DFT results

| Formula | System | Theory | Remark | Result |
|---|---|---|---|---|
| bare CoSi2(111), ending in a Si-Co-Si trilayer | ordered monolayer of the phosphonic acid C6H7O3P (R-PO(OH)2 → RPO3H* + ½ H2, R = phenyl), molecules packed at 4.1 per nm², 2 to a cell | rev-vdW-DF2 | not checked against measurements; a proton has passed between the heads, so the equation gives their average form; includes a rearrangement of the surface | reaction energy per molecule relative to the uncoated surface and gas-phase molecules (negative = favorable) -2.37 eV; SAM formation energy per area vs the unfunctionalized surface and gas-phase precursor (favorable when negative) -9.7 eV/nm² |
| bare monoclinic ZrO2(001) | ordered monolayer of the carboxylic acid C19H38O2 (R-COOH → RCOO* + H*, R = octadecyl, H* on a surface anion), 3.73 molecules per nm², 1 per cell | BEEF-vdW on rev-vdW-DF2 geometries | not checked against measurements; the surface may rebuild to a lower form; includes a rearrangement of the surface | reaction energy per molecule relative to the uncoated surface and gas-phase molecules (negative = favorable) -2.75 eV |
| bare TiN(100) | ordered monolayer of the phosphonic acid C12H24F3O3P (R-PO(OH)2 → RPO3H* + ½ H2, R = 12,12,12-trifluorododecyl), 3.74 molecules per nm², 1 per cell | rev-vdW-DF2 | not checked against measurements | reaction energy per molecule relative to the uncoated surface and gas-phase molecules (negative = favorable) -3.93 eV; SAM formation energy per area vs the unfunctionalized surface and gas-phase precursor (favorable when negative) -14.7 eV/nm²; bare-substrate work function 3.20 eV |
| bare ZnO(10-10) in the wurtzite structure | ordered monolayer of the thiol C6HF5S (R-SH → RS* + H*, R = pentafluorophenyl, H* on a surface anion), molecules packed at 3.98 per nm², 2 to a cell | r²SCAN+rVV10 on rev-vdW-DF2 geometries | not checked against measurements | reaction energy per molecule relative to the uncoated surface and gas-phase molecules (negative = favorable) -2.41 eV |